First-principles data

CaMgHg2As2 (P1) by MACE-MPA-0 (machine-learned potential) (remark: doubtful: the cell and its end members may not have kept one structure) -> energy of mixing from CaHgAs and MgHgAs in the C2/m structure 67.46 meV/atom